Calculations on Ta substituting for W in W2ReO9 (P-3m1) (16.7% Ta) with DFT-PBEsol (remark: doubtful) yield a D(E) averaged from about 0.4 eV below to about 0.4 eV above EF of 0.127 states/eV per atom.